{"formula": "GaN(10-10) passivated by one NH2 on each outermost Ga and one H on each outermost N, after replacing 2.0 NH2 per nm² by Br", "case": "0.99 nm^2 surface supercell", "xc": "r²SCAN+rVV10", "Q_Bader (mean) of added Br bound to 1 Ga [e]": -0.59, "d_Br-Ga (avg.), added Br bound to 1 Ga [Å]": 2.371}
{"formula": "Cl-adsorbed Ir(100) (θ = 20.4 Cl/nm², initially adsorbate-free surface)", "case": "1.18 nm^2 surface supercell", "xc": "r²SCAN+rVV10", "remark": "a rebuilt layer, which a real surface needn't reach; r2SCAN+rVV10's magnetism here may be an artefact", "Q_Bader (mean) of added Cl bound to 1 Ir [e]": -0.28, "d_Cl-Ir (avg.), added Cl bound to 1 Ir [Å]": 2.261}
{"formula": "Ge(100)-(2×1), with one Cl on each dimer atom, after adsorbing 1.6 O per nm²", "case": "1.28 nm² cell", "xc": "r²SCAN+rVV10", "remark": "a rebuilt layer, which a real surface needn't reach", "Q_Bader (mean) of added O bound to 2 Ge [e]": -1.24, "d_O-Ge (avg.), added O bound to 2 Ge [Å]": 1.775}
{"formula": "β-Si3N4(0001) surface bearing 6.0 OH and 6.0 NH per nm², with 4.0 HF per nm² adsorbed", "case": "1.50 nm^2 surface supercell", "xc": "r²SCAN+rVV10", "remark": "a rebuilt layer, which a real surface needn't reach; the starting surface has a lower form", "Q_Bader (mean) of added H bound to 1 N [e]": 0.39, "d_H-N (avg.), added H bound to 1 N [Å]": 1.015}